Calculated properties

Q: What does spin-polarised G0W0@HSE06 give for FeO (P21/c) (start: HSE06)?
A: The separation between the conduction band edge and the lowest unoccupied d level in G₀W₀ starting from HSE06 is 1.36 eV.

Task: estimate the spin-polarised G0W0@HSE06 result for CoF2 (No. 122) (start: HSE06).
Answer: separation between the conduction band edge and the lowest unoccupied d level in G₀W₀ starting from HSE06 2.24 eV